Simulation summary

crystal	symmetry	functional	remark	ΔH$_{f}$ [eV per atom]
Mo$_{2}$GeSi$_{3}$	Amm2	GGA-PBEsol	-	-0.49
Ti4AlSiC2	Pm	GGA-PBE	-	-0.65
IrNi$_{3}$Si$_{8}$	R$\bar{3}$m	LAK	doubtful: it includes the strain energy of another functional's geometry	-0.26
MgHgSeTe	Pmm2	RPBE+D3	doubtful: it includes the strain energy of another functional's geometry	-0.52